Computed values

Calculations on HBr adsorbed on fluorinated wurtzite ZnO(10-10), with 11.9 F per nm² (coverage 0.75 per nm², intact) with r2SCAN+rVV10 (remark: the surface is metastable, as it has a lower form; at best metastable, as a reacted form is lower in r2SCAN+rVV10) yield a shortest bond from adsorbate Br to surface Zn of 3.08 Å, a shortest hydrogen bond (Br-H···F, from the adsorbate's H to the acceptor) of 1.64 Å and a largest change in Br-H bond length on adsorption of 0.044 Å.